Simulation summary

Compound & Case & Functional & Remark & Isotropic ¹H hyperfine coupling [MHz] & Principal ¹H hyperfine value (smallest in size) [MHz] & Principal ¹H hyperfine value (middle in size) [MHz] & Principal ¹H hyperfine value (largest in size) [MHz] \\
\hline
a-InGaZnO$_{4}$ obtained at a quenching rate of 270 K ps⁻¹ & H atom (neighbours Zn at 1.66 Å (which has 3 O), Zn at 1.69 Å (3 O); nearest O at 2.78 and 2.81 Å) at an O vacancy holding one H (charge 0; as H on metal; the missing O was bonded to 1 In and 3 Zn; nearest metals Zn at 1.9 Å, Zn at 2.1 Å, Zn at 2.3 Å, In at 2.5 Å and Ga at 3.7 Å) & LAK on r2SCAN geometries & not checked against measurements; a learned potential made the glass; the structure isn't a minimum in HSE06; this form is never the stable one in HSE06 & 29.9 & 26.8 & 27.2 & 35.7 \\